According to PET-MAD-S 1.6 (machine-learned potential), Na2FCl in P4/mmm has a cell volume per atom of 17.9 Å3/atom.

At the DFT-LDA level, ordered Zn0.5Cd0.5Te in P-4m2 (biaxially strained by +1.2% in the (001) plane) shows a strain energy E_s of 1.325 meV per atom and an average in-plane stress (σ_xx + σ_yy)/2 (tensile > 0) of 0.645 GPa.

According to PET-OMat-S (machine-learned potential), RuPdNiSi6 in P3m1 has a second-order elastic constant C44 of 32.82 GPa.

At the RPBE level, monoclinic GaInO3 (remark: doubtful: it includes the strain energy of another functional's geometry) shows a formation energy from the elements of -1.55 eV per atom.

At the optB88-vdW level, gray selenium (Se) (biaxially strained by -1.2% in the (0001) plane) shows a min. optical phonon freq. at Γ (imag. as negative) of 119.2 cm-1.

At the PW91+U level, a sheet of Cu2WS4 (+1% uniaxial strain in its plane, at right angles to a shortest lattice vector) shows an ionization potential of 5.96 eV.

According to HSEsol, a 2D sheet of TiF3 (biaxial in-plane strain ε = +1%) has a net magnetization of 0.25 μ_B/atom.

At the MACE-MPA-0+D3(BJ) (machine-learned potential) level, ScGa3O6 in Cm shows a cell volume per atom of 11.3 Å3/atom.